Task: estimate the PBEsol result for MnNi3 [Pmmn].
Answer: mass density 8.904 g/cm³, average distance from each atom to its closest neighbor 2.461 Å, lattice constant a 4.026 Å, lattice parameter b 4.959 Å, length of lattice vector c 4.315 Å and mean bond length between the Ni site and its 12 nearest neighbours 2.478 Å

Q: What does r2SCAN give for Mg2Cd3S2Te3 [R3m]?
A: The mass density is 4.561 g/cm³, the average distance from each atom to its closest neighbor is 2.647 Å, the lattice constant a is 4.398 Å, the length of lattice vector c is 54.28 Å and the mean bond length between the Cd site and its 4 nearest neighbours is 2.712 Å.

Task: estimate the PBEsol result for Ca2NiN2 [C2/m].
Answer: mass density 3.775 g/cm³, average distance from each atom to its closest neighbor 2.032 Å, lattice constant a 10.60 Å, lattice parameter b 4.895 Å, length of lattice vector c 6.720 Å and lattice angle β of the conventional cell 122.6 °

Task: estimate the r2SCAN result for Hg2Ge2Sb3P [C2].
Answer: mass density 6.752 g/cm³, average distance from each atom to its closest neighbor 2.526 Å, lattice constant a 13.37 Å, lattice parameter b 6.245 Å, length of lattice vector c 6.186 Å and lattice angle β of the conventional cell 116.1 °

Task: estimate the r2SCAN result for Zr2Sn [P4/nmm].
Answer: mass density 7.242 g/cm³, average distance from each atom to its closest neighbor 2.947 Å, lattice constant a 4.138 Å, length of lattice vector c 8.067 Å and mean bond length between the Sn site and its 9 nearest neighbours 3.013 Å

Q: What does r2SCAN give for SnGe [F-43m]?
A: The mass density is 5.525 g/cm³, the average distance from each atom to its closest neighbor is 2.653 Å, the lattice constant a is 6.127 Å and the shortest Sn nearest-neighbor distance is 2.653 Å.

Task: estimate the r2SCAN+D3(BJ) result for MgGe2ZnO4 [Pmm2].
Answer: mass density 5.358 g/cm³, average distance from each atom to its closest neighbor 1.997 Å, lattice constant a 4.108 Å, lattice parameter b 4.495 Å, length of lattice vector c 5.017 Å and mean bond length between the Ge site and its 5 nearest neighbours 2.144 Å

Q: What does HSE06 give for PbAs2O6 [P-31m]?
A: The mass density is 6.576 g/cm³, the average distance from each atom to its closest neighbor is 1.915 Å, the lattice constant a is 4.881 Å, the length of lattice vector c is 5.544 Å and the mean bond length between the As site and its 6 nearest neighbours is 1.835 Å.
In the lab, it shows a density of 6.42 g/cm³ (288 K) and a = 4.87, c = 5.49 Å (PbSb2O6 type).

Q: What does rev-vdW-DF2 give for ZrS2 [R-3m]?
A: The mass density is 3.788 g/cm³, the average distance from each atom to its closest neighbor is 2.566 Å, the lattice constant a is 3.656 Å, the length of lattice vector c is 35.29 Å and the mean bond length between the Zr site and its 6 nearest neighbours is 2.566 Å.
Measurements on ZrS2 (phase not stated) find a density of 3.87 g/cm³ (hexagonal).

Task: estimate the PBEsol result for Nb6V7 [R-3m].
Answer: mass density 7.616 g/cm³, average distance from each atom to its closest neighbor 2.610 Å, lattice constant a 5.002 Å, length of lattice vector c 27.59 Å and avg. 1NN shell distance (V site) 2.718 Å

Q: What does r2SCAN give for Cu3GeS4 [Pmn21]?
A: The mass density is 4.525 g/cm³, the average distance from each atom to its closest neighbor is 2.256 Å, the lattice constant a is 7.336 Å, the lattice parameter b is 6.374 Å, the length of lattice vector c is 6.145 Å and the mean bond length between the Cu site and its 4 nearest neighbours is 2.274 Å.

Q: What does PBEsol give for Ti3NbO8 [Cmmm]?
A: The mass density is 5.374 g/cm³, the average distance from each atom to its closest neighbor is 2.083 Å, the lattice constant a is 6.798 Å, the lattice parameter b is 9.658 Å, the length of lattice vector c is 3.431 Å and the mean bond length between the Ti site and its 8 nearest neighbours is 2.093 Å.

Task: estimate the r2SCAN result for SnMnO4 [P21/c].
Answer: mass density 6.183 g/cm³, average distance from each atom to its closest neighbor 1.916 Å, lattice constant a 5.450 Å, lattice parameter b 4.613 Å, length of lattice vector c 5.469 Å and lattice angle β of the conventional cell 111.8 °

Task: estimate the PBEsol result for WRu5 [P-62m].
Answer: mass density 13.92 g/cm³, average distance from each atom to its closest neighbor 2.650 Å, lattice constant a 4.710 Å, length of lattice vector c 4.281 Å and mean bond length between the Ru site and its 12 nearest neighbours 2.685 Å

Q: What does PBEsol give for FeCo3Pd [P-1] (P-1 order with 75% unlike pairs)?
A: The mass density is 9.755 g/cm³ and the average distance from each atom to its closest neighbor is 2.458 Å.

Task: estimate the r2SCAN result for Sc8AsP3Te4 [R-3m].
Answer: mass density 4.860 g/cm³, average distance from each atom to its closest neighbor 2.729 Å, lattice constant a 7.848 Å, length of lattice vector c 19.94 Å and mean bond length between the Te site and its 6 nearest neighbours 2.984 Å

Q: What does r2SCAN+D3(BJ) give for Zr4SnS10 [C2/m]?
A: The mass density is 3.895 g/cm³, the average distance from each atom to its closest neighbor is 2.545 Å, the lattice constant a is 13.32 Å, the lattice parameter b is 3.664 Å, the length of lattice vector c is 14.08 Å and the lattice angle β of the conventional cell is 93.49 °.

Task: estimate the PBEsol result for Sc3CoAg2 [P4/mmm].
Answer: mass density 6.389 g/cm³, average distance from each atom to its closest neighbor 2.813 Å, lattice constant a 3.189 Å, length of lattice vector c 10.47 Å and mean bond length between the Ag site and its 14 nearest neighbours 3.092 Å

Task: estimate the r2SCAN result for LaCoZn6 [P4/mmm] (remark: not the ground state).
Answer: mass density 6.875 g/cm³, average distance from each atom to its closest neighbor 2.584 Å, lattice constant a 4.267 Å, length of lattice vector c 7.829 Å and mean bond length between the Zn site and its 5 nearest neighbours 2.531 Å

Task: estimate the PBEsol result for Mg2BiI [P4/mmm].
Answer: mass density 5.677 g/cm³, average distance from each atom to its closest neighbor 2.993 Å, lattice constant a 4.335 Å, length of lattice vector c 5.986 Å and mean bond length between the Mg site and its 6 nearest neighbours 3.041 Å

Q: What does r2SCAN give for Na3OsS4 [I4/mmm]?
A: The mass density is 3.894 g/cm³, the average distance from each atom to its closest neighbor is 2.514 Å, the lattice constant a is 7.174 Å, the length of lattice vector c is 6.420 Å and the avg. 1NN shell distance (Na site) is 3.030 Å.

Task: estimate the r2SCAN result for PbZrO3 [R-3].
Answer: mass density 6.672 g/cm³, average distance from each atom to its closest neighbor 2.134 Å and lattice constant a 5.561 Å
In experiments on PbZrO3 (Pbam), the density is 8.3 g/cm³.

Q: What does r2SCAN give for Cd3In [Pm-3m] (+2.4% biaxial strain in the (001) plane)?
A: The mass density is 8.043 g/cm³, the average distance from each atom to its closest neighbor is 3.186 Å, the shortest Cd–X distance (X in the first shell) is 3.186 Å, the longest Cd bond length in the first coordination shell is 3.253 Å and the out-of-plane strain ε⊥ for the (001) orientation is -1.872 %.

Q: What does r2SCAN give for Ba2Ag4InSi3 [P-4m2]?
A: The mass density is 6.522 g/cm³, the average distance from each atom to its closest neighbor is 2.822 Å, the lattice constant a is 4.573 Å, the length of lattice vector c is 11.02 Å and the avg. 1NN shell distance (Si site) is 2.677 Å.